First-principles data

| Formula | Functional | Remark | Result |
|---|---|---|---|
| Al(CH2CHCH2)(C2H5)2 adsorbate on the Al/Co-terminated CoAl(110) facet | rev-vdW-DF2 | a bond is so stretched that an adsorbate may be little more than its pieces | minimum adsorbate–surface Al–Co distance 2.39 Å; nearest-neighbor distance from adsorbate Al to surface Al 2.94 Å; minimum adsorbate–surface C–Co distance 2.06 Å; d_Al–C of the adsorbed species 2.02 Å; longest C-C bond length in the adsorbate 1.53 Å |
| Al(CH3)2 adsorbed on Co(0001) | rev-vdW-DF2 | - | minimum adsorbate–surface Al–Co distance 2.47 Å; minimum adsorbate–surface C–Co distance 2.35 Å; longest intra-adsorbate Al-C bond length 2.06 Å; longest intra-adsorbate C-H bond length 1.11 Å |